{"compound": "InGaZnO4 in the amorphous phase", "system": "O atom (bonded to 2 Ga and 2 Zn; 3.48 Å from the defect) at an O vacancy (charge 0; the missing O was bonded to 2 In, 1 Ga and 1 Zn; nearest metals In at 1.9 Å, Zn at 2.0 Å, Ga at 2.0 Å, In at 2.1 Å and Zn at 3.3 Å)", "method": "r2SCAN meta-GGA", "remark": "such values missed their lab check; a learned potential made the glass; the sign means little, as η is near 1", "electric quadrupole coupling constant C_Q of the O-17 nucleus [MHz]": -3.52, "electric field gradient asymmetry parameter": 0.97}